Calculated properties

We ran DFT (r2SCAN) on Hf4Fe3Ir [Pmmm] and found that its formation energy is -0.38 eV per atom.

We ran DFT (r2SCAN) on K4SrSi3O9 [Ama2] and found that its formation energy is -2.77 eV per atom.

We ran DFT (r2SCAN) on rhombohedral BaRhZnGa [R3m] and found that its formation energy is -0.50 eV per atom.

We ran DFT (r2SCAN) on YbPtZn [Pnma] and found that its formation energy is -0.98 eV per atom.

We ran r2SCAN+rVV10 on monoclinic Rb2U2TiSe6 [C2/m] and found that its formation energy is -1.53 eV per atom.

We ran DFT (r2SCAN) on monoclinic RbBiCr4O14 [P2_1/c] and found that its formation energy is -1.79 eV per atom.

We ran r2SCAN+U on triclinic Li3MnV(PO4)3 [P-1] and found that its formation energy is -2.54 eV per atom.

When tetragonal Cs3PdCl7 [P4/mbm] is calculated with r2SCAN+rVV10, the formation energy is -1.65 eV per atom.

When CsCl-type GdAl [Pm-3m] is calculated with DFT (r2SCAN), the formation energy is -0.40 eV per atom.

We ran DFT (r2SCAN) on trigonal Hf2NbMn8Al [P3m1] and found that its formation energy is -0.14 eV per atom.

When tetragonal YbHfRh2 [P4/mmm] is calculated with DFT (r2SCAN), the formation energy is -0.89 eV per atom.

We ran DFT (r2SCAN) on tetragonal SrLaGe4 [I-4m2] and found that its formation energy is -0.65 eV per atom.

When PaCoAu [Cmcm] is calculated with DFT (r2SCAN), the formation energy is -0.38 eV per atom.

We ran r2SCAN+rVV10 on triclinic C14H11IN2S [P-1] and found that its formation energy is 0.04 eV per atom.

We ran r2SCAN+rVV10 on monoclinic NpO2(SeO3) [P2_1/m] and found that its formation energy is -2.07 eV per atom.

We ran DFT (r2SCAN) on Ti4IrIn [C2/m] and found that its formation energy is -0.44 eV per atom.